Within r2SCAN meta-GGA, PdPtCu2 [Cmmm] is found to have an elastic constant C11 of 262 GPa, an elastic constant C12 of 184 GPa, an elastic constant C13 of 147 GPa, an elastic constant C22 of 205 GPa, an elastic constant C23 of 179 GPa and an elastic constant C33 of 277 GPa.